Computed values

Compound; Space group; Case; Functional; Remark; Result
the second transition state in the aqueous cleavage of the Si-F bond of Si(OH)F2-F by acid hydrolysis with H3O⁺; -; "3 further explicit waters, etchant at 1 mol/L, associative path; at this point: H transfer"; ωB97M-V/SMD//B3LYP-D4; -; "Wiberg bond order (WBO) of the silicon–fluorine bond to the leaving group 0.60; IAO-derived charge of the silicon center 2.03 e; IAO partial charge of the leaving fluorine atom -0.60 e"
α-Al2O3; R-3c; Ge–N defect pair (Ge_Al–N_O), charge 0, C1 symmetry, local vibrational mode: the only one; DFT (r2SCAN); its lab check passed, but had no case like this; Δω_harm (¹⁴N → ¹⁵N at the defect N) -25.2 cm^-1